DFT results

1. V(PO4)F [P-1]: r2SCAN+U mean Bader basin volume (V) 6.7 Å³, mean Bader basin volume (P) 2.7 Å³, mean Bader basin volume (O) 15.1 Å³, mean Bader basin volume (F) 13.3 Å³
2. Eu3UO7 [P-1]: DFT (r2SCAN) sizes of spin moments (with spin-orbit coupling, U) 0.10 μB, net spin moment (with spin-orbit coupling) 18.89 μB per formula unit